At the DFT-r2SCAN level, Mn3Ni2Be20Al5 (space group C2) (wavelength: 633, thickness: 10) shows a CIE b* of 2, a C* of 2, a solar absorption efficiency of a flat surface of 49 %, a visible light transmittance of a film 10 nm thick of 23 %, a width of the hyperbolic energy window of 0.00 eV and a difference in reflectivity between polarization directions at a wavelength of 633 nm of 3 points.